| formula | system | functional | remark | Ir 4f7/2 binding energy (referenced to the Fermi level, calibrated to one measured line) [eV] | Ir 4f7/2 relative binding energy (substrate line set to zero) [eV] | initial-state Ir 4f7/2 chemical shift referenced to the substrate signal [eV] | final-state term of ΔE_B(Ir 4f7/2) relative to the substrate peak [eV] |
|---|---|---|---|---|---|---|---|
| bare Ir(111) | surface Ir atom (bonded to 9 Ir, and to Ru of the adsorbate; level with the adsorbate-free surface's top heavy atom; one of 3 alike) beside intact adsorbed RuCp2, coverage 0.98 per nm² | r2SCAN ΔSCF on r2SCAN+rVV10 geometries | its lab check passed, but had no case like this; partly dissociated, with a bond stretched by over 18%; at best metastable, as a reacted form is lower | 60.47 | -0.34 | -0.33 | -0.01 |